Simulation summary

Within GGA-PBEsol, manganese incorporated on the aluminum sublattice at the Σ5 (210) symmetric tilt grain boundary about [001] in CsCl-type NiAl (solute coverage 1.36 atoms/nm²) (remark: not checked against measurements) is found to have an energy of segregation from the same kind of site in bulk NiAl to the most stable site (negative if bound) of -0.26 eV.